DFT results

Cl5RbSnZn (C2/c, No. 15) / r2SCAN+rVV10 / calculated band gap 2.88 eV
CaO14P4Sn3 (P2_1/c, No. 14) / r2SCAN / electron density of states mass 4.5 m_e / effective density of conduction states at 300 K 2.4e+20 per cm³ / distance to the next conduction band 0.00 eV / hole mass 2.2 m_e / hole density of states mass 4.7 m_e / effective density of valence states at 300 K 2.5e+20 per cm³
Ac2BaMnS5 (I4/mcm, No. 140) / r2SCAN+rVV10 / magnetic moment 0.00 μB per atom
TiCoPtIn (F-43m) / r2SCAN / plasma frequency 1.99 eV / rms Fermi velocity 3.14 ×10⁵ m/s / resistivity times mean free path 40.2 ×10⁻¹⁶ Ω m² / spin polarisation of current 89 %
Bi4La5S (Immm, No. 71) / r2SCAN+rVV10 / unscreened plasma energy of free electrons 2.44 eV / least unscreened plasma energy over polarisations 1.98 eV / lowest plasmon 0.75 eV / width of clear window above plasmon 0.00 eV / sunlight absorbed by an opaque piece 64 % / daylight through a 10 nm film 39 %
CoO4Sb2 (P4_2/m, No. 84) / r2SCAN+U shifted to the HSE06 gap / refractive index at long wavelengths 2.13 / electronic permittivity 4.53 / refractive index at 589 nm 2.22 / birefringence at long wavelengths 0.045 / birefringence at 589 nm 0.055 / Abbe number 17
Al2AuLa (Cmcm, No. 63) / r2SCAN / electrons per atom (filled shells, Al 3p) 2.2 / band centre from the Fermi level (filled shells, Al 3p) -3.01 eV
BNbNi2O6 (Pnma, No. 62) / r2SCAN+U / electron density of states mass 12 m_e / effective density of conduction states at 300 K 1.1e+21 per cm³ / distance to the next conduction band of its spin 0.00 eV / hole mass 4.6 m_e / hole density of states mass 6.0 m_e / effective density of valence states at 300 K 3.7e+20 per cm³